When Ge$_{2}$Si$_{2}$TaTi (space group F222) is calculated with r2SCAN meta-GGA, the volume is 15.1 Å3/atom.

When MgCd4Se5 (space group R3m) is calculated with DFT (PBE), the volume is 29.2 Å3/atom.